Computed values

formula  space group  case  theory  remark  result  experimental value
selenium  P3_121, no. 152  substitutional Br dopant, substitution level 1/27  r2SCAN+rVV10  doubtful: it includes the strain energy of another functional's geometry  substitution energy 0.62 eV  -
WTi3O8  C222, no. 21  -  revPBE  -  magnetic moment 0.10 μB/atom  -
Co2Ni3Cu  Cm, no. 8  -  PBEsol  -  density of states within about 0.4 eV of the Fermi level 1.116 states/eV per atom; spin polarisation near the Fermi level -66.86 %; largest spin moment on one atom 1.795 μB  -
FeYAsS  P4/nmm  -  PBEsol  -  magnetic moment 0.46 μB/atom  -
TiTaC2  P4/mmm, no. 123  Mn dopant on a Ti site, substitution level 1/8  MACE-MPA-0 (machine-learned potential)  -  substitution energy 2.88 eV  -
B2 FeRh  Pm-3m  (110) surface, 4.3 Å film  PBE  -  surface energy 1.86 J/m2  -
Hf3W3Mo2N8  Pm, no. 6  -  r2SCAN  -  volume 10.7 Å³/atom  -
ScGa2AlO6  R3, no. 146  -  TPSS  -  volume 10.0 Å³/atom  -
rock-salt InN  Fm-3m  (110) surface, 16.5 Å film  PBE+D4  -  density of states within about 0.2 eV of the Fermi level 0.107 states/eV per atom  -
Ge6SiC  P3m1, no. 156  In dopant on a Ge site (site 3 of 6), substitution level 1/24  PBE  -  density of states within about 0.4 eV of the Fermi level 0.143 states/eV per atom  -
antifluorite Mg2Ge  Fm-3m  (111) surface, 11.0 Å film  PBEsol  -  electron affinity 2.87 eV  -
CsKAg2O2  Immm  -  PBEsol  -  energy of mixing from CsAgO and KAgO in the I4/mmm structure 18.90 meV/atom  -
(11-20)-oriented MgCdSSe surface  P3m1, no. 156  6.3 Å thick  BLYP  -  electron affinity 3.27 eV  -
Ba2SnPbO6  Fm-3m, no. 225  -  r2SCAN  doubtful: it includes the strain energy of another functional's geometry  energy of mixing from BaSnO3 and BaPbO3 in the Pm-3m structure 1.189 meV/atom  -
MnFe2Pt2Ni7  Pmm2, no. 25  -  MACE-MPA-0 (machine-learned potential)  -  formation energy -0.17 eV/atom  -
AuGa  -  (001) film, thickness: approx. 9 Å  rev-vdW-DF2  doubtful  density of states within about 0.2 eV of the Fermi level 0.386 states/eV per atom  -
Zr4PtZn  -  (100) film, ~11 Å thick ({001} of the parent tetragonal lattice)  WC  -  density of states within about 0.2 eV of the Fermi level 1.208 states/eV per atom  -
indium monoselenide  R3m, no. 160  sheet, thickness 1 layer  HSE06+D3(BJ)  -  theoretical smallest direct gap 2.548 eV  bulk InSe (rhombohedral, R3m): smallest direct gap 1.35 eV
TiTaSi2  P-6m2  -  r2SCAN  -  density of states within about 0.4 eV of the Fermi level 0.457 states/eV per atom  -
Bi4SSe5  Pm, no. 6  sheet, thickness 1 layer  PBE+D3(BJ)  -  formation energy -0.33 eV/atom  -
WV3S4Te4  P3m1, no. 156  -  rVV10  -  lattice constant a 3.379 Å; lattice constant c 26.54 Å  -
Ga2Al2GeO8  C2/m, no. 12  -  HSE06@PBE  -  theoretical widest gap near the Fermi level 4.595 eV; theoretical gap between filled and empty levels 4.595 eV  -
Cu2WS2Se2  Fmm2, no. 42  sheet, 2-layer-thick film  rev-vdW-DF2  doubtful  ionization potential 5.72 eV  -
InAlN2  Pmn2_1, no. 31  -  r2SCAN  -  theoretical band gap 1.49 eV  Al0.5In0.5N (alloy, wurtzite, P63mc): optical gap 2.56 eV (film, sputtered on sapphire, degenerate n-type 10^20-10^21 cm-3, Burstein-Moss shifted)